DFT results

Formula  Space group  System  Theory  Remark  Formation energy [eV]
Cd2Zn4SeTe5  No. 156  neutral tellurium interstitial (Te_{i}), relative to the pure elements, supercell of 36 atoms  hybrid DFT (HSE06)  doubtful: it includes the strain energy of another functional's geometry  2.42
Sc5Rh6Ga  Immm  neutral Sc vacancy (site 3 of 3), 24-atom cell, from the pure elements  DFT (PBEsol)  -  3.60